Computed values

formula  system  method  remark  result
a-SiO2 (normal density, bond-switching model)  reaction Si-O + HBr → Si-Br + H-O of one molecule with one Si-O bond, typical-bond average, N = 3  PBE0-D3(BJ) on r²SCAN+rVV10 geometries  barely checked against measurements; the glass is a bond-switching model; probably about 0.2 eV too low, to judge by coupled cluster on molecules; at some sites the attacked bond doesn't fully break; at some sites a higher saddle may lie on the way  TS energy (relative to the isolated molecule and bare glass) 1.97 eV; ΔE‡ relative to the molecule's lowest minimum beside the bond 1.46 eV
amorphous SiOCN (hydrogen content 11 at.%, cell composition Si40O40N18C10H14)  reaction Si-N + CH3OH → Si-OCH3 + H-N of one molecule with one Si-N bond, for one typical Si–N bond of length 1.74 Å, Si bound to 2 O and 2 N, departing N bound to 3 Si, Si–N–Si angles of 107° and 124° to this bond  rev-vdW-DF2 on r²SCAN+rVV10 geometries  barely checked against measurements; the glass is a bond-switching model; probably about 0.2 eV too low, to judge by coupled cluster on molecules  TS energy (relative to the isolated molecule and bare glass) 1.85 eV; ΔE‡ relative to the molecule's lowest minimum beside the bond 2.56 eV
organosilicate glass (SiCOH) with 25% of its bridges as Si-CH2-Si (Si32C16O48H32 model)  reaction Si-C + H2S → Si-SH + H-C of one molecule with one Si-C bond, a single typical 1.85 Å bond between the attacked Si (bound to 2 O, 2 C) and the leaving C (bound to 2 H, 2 Si, angles to the bond 110°, 110°, 111°)  r²SCAN on r²SCAN+rVV10 geometries  barely checked against measurements; the glass is a bond-switching model; probably about 0.2 eV too low, to judge by coupled cluster on molecules  TS energy (relative to the isolated molecule and bare glass) 2.49 eV; ΔE‡ relative to the molecule's lowest minimum beside the bond 2.79 eV
adsorbate-free Pt(111)  reaction Pt(MeCp)Me3 → C9H15Pt* + H* (dissociative adsorption), A = 1.07 nm² per surface cell  rev-vdW-DF2//r²SCAN+rVV10  r2SCAN+rVV10 missed its lab check on barriers; its electronic state is in doubt  E_TS relative to separated reactants -0.39 eV; barrier for the reverse reaction 0.96 eV
Si(100)-(2×1), with one H on each dimer atom  etch step (*Si)2(*SiH)Si• + Cl2(g) → (*Si)2(*SiH)SiCl + Cl(g) (the dangling bond taking Cl from Cl2), 1.18 nm² cell  r²SCAN+rVV10  this method missed its lab check on barriers; semilocal DFT tends to lower or remove radicals' barriers; without the halogen atom's spin-orbit coupling  TS energy relative to isolated reactants -0.19 eV
CaMgSi2O6 with an amorphous structure  reaction Ca-O + H2 → Ca-H + H-O of one molecule with one Ca-O bond, lowest identified by screening such bonds  r²SCAN+rVV10  barely checked against measurements; a learned potential made the glass; probably about 0.2 eV too low, to judge by coupled cluster on molecules; the search is unsure in glasses with a metal; the attacked bond doesn't fully break  TS energy (relative to the isolated molecule and bare glass) 0.88 eV
amorphous Zn2SiO4  reaction Si-O + NH3 → Si-NH2 + H-O of one molecule with one Si-O bond, at one 1.64 Å bond picked as typical, with the attacked Si bonded to 4 O, and the leaving O to 1 Si and 2 Zn at angles of 121° and 125° to the bond  rev-vdW-DF2 on r²SCAN+rVV10 geometries  barely checked against measurements; a learned potential made the glass; other bonds change too; probably about 0.2 eV too low, to judge by coupled cluster on molecules; the search is unsure in glasses with a metal; the highest of 2 saddles; a higher saddle may lie on the way  TS energy (relative to the isolated molecule and bare glass) 2.46 eV
phosphosilicate glass with one P to eight Si (modelled as Si32P4O74)  reaction Si-O + H2S → Si-SH + H-O of one molecule with one Si-O bond, at one 1.63 Å bond picked for a low product, with the attacked Si bonded to 4 O, and the leaving O to 2 Si at an angle of 137° to the bond  r²SCAN on r²SCAN+rVV10 geometries  barely checked against measurements; the glass is a bond-switching model; probably about 0.2 eV too low, to judge by coupled cluster on molecules  TS energy (relative to the isolated molecule and bare glass) 3.03 eV; ΔE‡ relative to the molecule's lowest minimum beside the bond 3.19 eV